First-principles data

formula	symmetry	case	functional	remark	frequency of the lowest Γ-point optical mode (negative values denote imaginary frequencies) [cm-1]
Mo3NbCN3	Amm2	-	DFT (PBEsol)	-	-92.40
Ni7Pd9	I4/mmm	-	DFT (PBEsol)	doubtful	66.48
ordered Ba1.5Sr0.5PbO4	No. 38	-	MACE-MPA-0 (machine-learned potential)	-	-107.8
B3In2N5	No. 119	-	DFT (PBEsol)	-	35.80
C28H26N4S4	No. 2	at 4.5 GPa	r2SCAN+D3(BJ)	-	51.80
As2O2Te	No. 139	-	DFT (PBEsol)	-	-192.9
TiCr5Tl2	P-4m2	-	PET-OMat-S (machine-learned potential)	-	61.83
Ag4Nb	No. 166	-	PET-OMat-S (machine-learned potential)	-	40.74
Ba2Mo3O8	No. 12	-	PET-OMat-S (machine-learned potential)	-	-442.2
La2PdGa3	Fmmm	-	PET-OMat-S (machine-learned potential)	-	15.02
C3H9ISn	No. 11	at 1.5 GPa	r2SCAN+D3(BJ)	-	-121.8
AsAuKLi	No. 160	-	MACE-MPA-0 (machine-learned potential)	-	46.89